{"formula": "Eu2Ag2Pb", "sg": "P42/mnm", "xc": "PBE+U", "total magnetic moment per atom [μ_B/atom]": 2.90}